Computed values

stannite-type CdCu2GeTe4
functional: HSE06+D3
calculated band gap: 0.81 eV

Ba2SrH6 [P-62m]
functional: r2SCAN meta-GGA
calculated band gap: 3.74 eV